At the transition-state theory on r²SCAN+rVV10 level, the etch step (*Si)2(*SiH)Si(OCH3) + HF(g) → (*Si)2SiF(OCH3) + *SiH2 (HF breaking the Si-Si dimer bond) on Si(100)(2×1) with two H atoms per dimer (one on each Si) (simulation cell of 1.18 nm²) (remark: this method missed its lab check on barriers) shows a log10 of the reaction rate per free site in s⁻¹ from the gas phase at 1 Torr and 25 °C of -14.4, a log10 of the reaction rate per free site in s⁻¹ from the gas phase at 1 Torr and 250 °C of -6.9, a log10 of the reaction rate per free site in s⁻¹ from the gas phase at 1 Torr and 600 °C of -2.8, a log10(k/s⁻¹) for barrier crossing from the adsorbed state at 25 °C of -12.3, a log10(k/s⁻¹) for barrier crossing from the adsorbed state at 250 °C of -1.6 and a log10(k/s⁻¹) for barrier crossing from the adsorbed state at 600 °C of 4.2.

At the harmonic transition-state theory on r²SCAN+rVV10//rev-vdW-DF2 level, the Al(CH3)3I + TaI4 → Al(CH3)2I + Ta(CH3)I4 reaction with all species adsorbed on Al-terminated Al3Ta(110) (remark: the same calculation in rev-vdW-DF2 missed its lab check on barriers; only an estimate, as no saddle converged; further bonds break past the saddle) shows a log10 of the forward rate coefficient in s⁻¹ per surface site at 200 °C, for unit coverages of the reactants of -1.7, a log10 of the forward rate coefficient in s⁻¹ per surface site at 300 °C, for unit coverages of the reactants of 0.6, a log10 of the forward rate coefficient in s⁻¹ per surface site at 400 °C, for unit coverages of the reactants of 2.3 and a log10 of the site-normalized backward rate constant in s⁻¹ at unit coverages, 300 °C of 3.4.

According to PBEsol ΔSCF on r²SCAN geometries, a Hf atom (bonded to 6 O at 1.98 to 2.38 Å; 3.1 Å into the monoclinic HfO2(001) from the electrode's outer plane) in a stack of Ti3AlC(001)/m-HfO2(001)/Ti3AlC(001) MIM structure (remark: atoms' shifts narrowly missed their lab check; one small model of the interface; the stack's own moments are left out; a final state screened by an electron from the metal, up to 1 eV under the poorly screened one; the oxide's binding energies are probably too high) has a Fermi-referenced Hf 4f binding energy of the solid minus the vacuum-referenced value for HfF4 gas of -8.44 eV.

According to r²SCAN ΔSCF on r²SCAN+rVV10 geometries, a surface Al atom (bonded to 6 Ru and 2 Al, and to O of the adsorbate; level with the adsorbate-free surface's top heavy atom; one of 2 alike) beside reacted RuO4 (split into O2Ru (on Al and Ru) and 2 × O (on Al and Ru)) on clean RuAl(110) (coverage 1.00 × 10¹⁴ cm⁻²) (remark: its lab check passed, but had no case like this; other products may be lower) has an EB(Al 2p3/2) − EB(substrate Al 2p3/2) of 0.37 eV, an initial-state contribution to the Al 2p3/2 core-level shift relative to the substrate peak of 0.32 eV and a ΔBE_final(Al 2p3/2) vs. substrate peak of 0.05 eV.

At the scalar-relativistic r²SCAN level, an isolated neutral Sr–Rh atom pair (lowest electronic state found, interaction energy divided by the bare nuclear Coulomb repulsion) (remark: not checked against measurements) shows a screening function Φ(R = 1.3 Å) of 0.00221, a screening function Φ(R = 1.4 Å) of 0.00140, a screening function Φ(R = 1.5 Å) of 0.000834, a screening function Φ(R = 1.6 Å) of 0.000446, a screening function Φ(R = 1.8 Å) of 1.61e-05 and a screening function Φ(R = 2 Å) of -0.000149.

At the PBEsol on rescaled r²SCAN geometries level, a free-standing 1.36 nm thick (110) film of Ir [Fm-3m] (10 atomic layers) (remark: this method missed its lab check on elements' work functions) shows a work function Φ of 5.07 eV.

At the PBEsol at r²SCAN's lattice level, P on Si's site next to interstitial H in alpha-quartz SiO2 [P3221] (charge 0, C1 symmetry, local vibrational mode: the 2nd highest of 6, a bend or wag of H across its bond to P) shows a harmonic frequency ω of 1354 cm-1.

At the ωB97M-V//r²SCAN+rVV10 level, the reaction Al* + 3 F* + 2 SiBr4(g) → AlFBr2(g) + 2 SiFBr3(g) at the added Al atom (originally bonded to 5 F) on α-AlF3(01-12) with one added AlF3 unit (1.92 nm² cell) (remark: r2SCAN+rVV10 missed its lab check on which materials etch) shows an overall reaction energy, normalised to the number of atoms removed of 2.68 eV.